r2SCAN run on Br₄Cl₂Rb₂Zr (space group C2/m), -1% strain applied along the [010] axis finished: static ε_r = 9.1
r2SCAN run on Mg4BiAsN6 (space group Cm), on the lattice of Mg4BiSbN6 finished: static ε_r = 10.7
r2SCAN+D4 run on BaCdO2 (space group Pnma) finished: static ε_r = 17.0
r2SCAN run on Bi₂MgO₄ (space group C2/m) finished: static ε_r = 27.6
PBEsol run on MgCdHgS3 (space group P3m1) (remark: doubtful) finished: static ε_r = 11.9
PBEsol run on calcium thioaluminate (space group I422) finished: static ε_r = 12.3
PBEsol run on tialite (dialuminium titanium pentaoxide), -1% strain applied along the [001] axis finished: static ε_r = 13.6
PBEsol run on Ga₄InP₅ (space group R3m) (remark: doubtful) finished: static ε_r = 13.1
r2SCAN run on rhombohedral perovskite AlBiO₃ finished: static ε_r = 47.3 [experiment: static permittivity 94.2 (rhombohedral, ceramic, 298 K)]
PBEsol run on Se₅SiSr₂ (space group Cm) (remark: doubtful) finished: static ε_r = 18.5
r2SCAN run on CdGeTeO6 (space group P312) finished: static ε_r = 10.2
PBEsol run on GaH₄Rb (space group F-43m), biaxially strained by +1% in the (111) plane finished: static ε_r = 5.9
PBEsol run on GeMg₆O₈ (space group Fm-3m) finished: static ε_r = 9.2
r2SCAN run on GeO₄Ti (space group I-4m2) (remark: doubtful: two programs disagree under PBEsol) finished: static ε_r = 16.4
PBEsol run on MgZn5S4Se2 (space group P3m1) finished: static ε_r = 9.0
PBEsol run on MgO₄SnZn (space group Imma) finished: static ε_r = 10.1